First-principles data

the reaction Ru(EtCp)(dmpd)* → Ru(CH3C(CH2)CHC(CH2)CH2)(EtCp)* + H* on Ru(10-15) precovered with 5.9 CO per nm², 1.69 nm² cell, dmpd: 2,4-dimethylpentadienyl / rev-vdW-DF2 (remark: this method missed its lab check on clean surfaces' barriers; any barrier to entering the layer is left out) / apparent activation barrier, referenced to the gas-phase reactant: -2.98 eV
fluorinated anatase TiO2(101), with 5.2 terminal F and 5.2 bridging F per nm², after adsorbing 1.7 HF per nm², lateral cell area of 1.16 nm² / RPBE//r2SCAN+rVV10 (remark: a rebuilt layer, which a real surface needn't reach) / ΔE_vac vs. the unmodified surface (referenced to the potential deep in the slab): -0.80 eV
zinc-blende AsGa (F4̄3m, no. 216), Sn_Ga–V_As, ground-state structure at each charge state q / HSE06 hybrid DFT / trap level Et − Ev (0/2+): 0.66 eV / pressure coefficient of ε(+2/0) − EV: -58 meV/GPa / pressure coefficient of the energy separation from the (+2/0) level up to the CBM: 175 meV/GPa
cubic Y2O3 (Ia-3), N on O's site next to a vacancy of Y, charge -1, spin 1/2, on the Y site with 6 O at a mean 2.28 Å, about C1 symmetry / PBEsol on HSE06 geometries (remark: this charge is never the stable one) / spin population summed over all N atoms: 0.67 electrons / spin population summed over all O atoms: 0.30 electrons / spin population summed over all Y atoms: 0.03 electrons
tungsten at the coincidence-lattice interface of rhodium (111) with the nitrogen-terminated (0001) face of WC-type TaN, substituting at the Rh site of greatest compression, areal density one solute per 1.00 nm², 16:13 cell matching, rotation angle 13.9°, TaN in-plane strains of 1.5% and 1.5% / r2SCAN meta-GGA (remark: not checked against measurements; an idealized interface, with no sites tried inside the TaN) / solute segregation energy, referenced to a substitutional site in bulk Rh (negative values favour segregation): -0.01 eV
theta-Al₂O₃, Hf_Al–Mg_Al, charge +1, spin 1/2, on the Al site with 6 O at a mean 1.93 Å and the Al site with 6 O at a mean 1.93 Å, about C1 symmetry, nucleus: O with 3 Al at 1.77 to 1.87 Å, 2.6 Å from the atom with the most spin / DD-PBE0 on HSE06 geometries (remark: HSE06, which gave the structure, may spread the hole too far) / isotropic hyperfine interaction with the oxygen-17 nucleus: -13.4 MHz / ¹⁷O anisotropic hfi parameter (A∥ − a)/2: -9.92 MHz / quadrupolar coupling constant χ of oxygen-17: 4.01 MHz / Voronoi spin population of the atom: 0.053 electrons
monoclinic HfO₂, Sn_Hf–W_Hf, charge -1, spin 1/2, about C1 symmetry, nucleus: Hf with 7 O at 2.05 to 2.24 Å, 3.4 Å from the atom with the most spin / HSE06 hybrid DFT (remark: this charge is never the stable one; may be spin-contaminated) / Voronoi spin population of the atom: 0.004 electrons / d-projected spin magnetization within the atom's PAW sphere: 0.003 electrons
adsorbed IrCl(CO)₃ on Ir(111) with preadsorbed Cl at 6.8 atoms/nm², simulation cell of 1.03 nm² in the surface plane / RPBE//rev-vdW-DF2 (remark: the same calculation in rev-vdW-DF2 missed its lab check on clean surfaces) / E_ads (negative if bound): 0.68 eV
hydroxylated α-cristobalite SiO₂(101) (single silanols, 4.9 OH/nm²), reaction Mg-O-H* + Zr(NMe2)4 → Mg-O-Zr(NMe2)3* + HNMe2 (next cycle's ligand exchange; following O-H* + MgCp2 → O-Mg(C5H5)* + CpH and then O-Mg(C5H5)* + H2O → O-Mg(OH)* + CpH; the grafted Mg is bonded to two O and one OH of the surface), periodic cell with a 1.63 nm² cross section / HSE06-D3(BJ)//r2SCAN+rVV10 (remark: the starting surface has a lower form) / computed band gap of the thin slab before the reaction step (surface states included): 6.67 eV / pre-reaction HOMO level of the slab relative to E_vac: -8.13 eV / energy of the slab's lowest unoccupied state relative to the vacuum level before reaction: -1.46 eV / computed thin-slab Eg at the TS including surface states: 4.37 eV / computed thin-slab band gap with surface states for the product surface after any gaseous product has desorbed: 4.84 eV / post-reaction HOMO level of the slab relative to E_vac (any gaseous by-product removed): -5.70 eV
monoclinic O₂Zr (P2₁/c, no. 14), Ga_Zr, charge 0, spin 1/2, about C1 symmetry, nucleus: Zr with 7 O at 2.05 to 2.29 Å, 2.29 Å from the atom with the most spin / HSE06 hybrid DFT (remark: a lower, rearranged state exists; the isotropic part is numerically unsure by about 3 MHz; the isotropic part lacks core polarization) / smallest-magnitude principal value of the ⁹¹Zr hyperfine tensor: 8.23 MHz / zirconium-91 principal hyperfine coupling (intermediate in magnitude): 8.83 MHz / A(⁹¹Zr) principal value (largest in magnitude): 10.3 MHz
MgZnSe2 (P-4m2), Br on Se's site, an ordered alloy / r2SCAN+rVV10 with HSE06 band edges (remark: this method missed its lab check) / most positive thermodynamically stable charge state: 1 e / lowest stable charge state: 0.00 e
two parallel WSi₂N₄ layers sliding from AbBcBbA BcCaCcB to AbBcBbA CaAbAaC registry, 8 GPa out-of-plane compression, bottom-to-top site notation, anions capitalized / DFT-LDA (remark: not checked against measurements) / lattice constant a (taken from the isolated layer and kept fixed): 2.885 angstrom / change in the electrostatic potential offset (upper vacuum plateau minus lower): -799.1 mV / reversible 2D polarisation P⊥ (half the absolute change in perpendicular dipole moment per unit area): 3.538 pC/m / potential energy barrier for sliding one layer over the other: 39.85 meV per unit cell / interlayer slip barrier per unit interface area: 5.529 meV/Å^2 / interlayer shear strength: 1656 MPa
O vacancy plus N close to the interface between monoclinic-phase HfO₂(001) and amorphous SiO₂, depth in a-SiO₂ = 0.6 Å, relative to interface 1 / r2SCAN meta-GGA (remark: one site in one model; not checked against measurements) / energy required to remove the N atom to a free neutral atom at fixed defect charge 0: 4.91 eV / energy required to remove the N atom to a free neutral atom at fixed defect charge -1: 8.12 eV / binding energy (positive if bound) relative to a free N atom (Fermi level at mid-gap of monoclinic HfO2): 3.57 eV / binding energy (positive if bound) relative to a free N atom (Fermi level at the CBM of monoclinic HfO2): 7.97 eV
AlOs (Pm3̄m, no. 221), Rh_Os / optB86b-vdW on r2SCAN geometries (remark: not checked against measurements) / Rh impurity formation energy, referenced to bulk Rh and bulk Os: -1.38 eV
cubic InP (F4̄3m, no. 216), Mg_In–Hᵢ, charge 0, atom: P with 1 H at 1.41 Å and 3 In at 2.58 Å, 1.4 Å from the defect / r2SCAN ΔSCF (remark: such values missed their lab check, which had only other elements; one k-point can split like atoms by about 0.3 eV) / P 2p core-level shift (CLS) referenced to the ideal bulk crystal: 0.83 eV / initial-state contribution to the P 2p core-level shift relative to the perfect crystal: 0.54 eV / final-state relaxation contribution to the P 2p BE shift from the perfect-lattice value: 0.29 eV
reaction Ru(Me-amd)2(CO)2* → Ru(Me-amd)2(CO)* + CO* on Al-terminated RuAl(100) precovered with 1.9 Me-amd per nm², 1.61 nm² cell, Me-amd: N,N'-dimethylacetamidinate / harmonic transition-state theory on r2SCAN+rVV10//rev-vdW-DF2 (remark: the same calculation in rev-vdW-DF2 missed its lab check on clean surfaces' barriers; DFT didn't follow the whole path; may be too fast, as any rise to the separated fragments isn't counted) / log10 of the forward rate coefficient in s⁻¹ at 200 °C: 6.4 / log10 of the forward rate coefficient in s⁻¹ at 300 °C: 7.6 / log10 of the forward rate coefficient in s⁻¹ at 400 °C: 8.5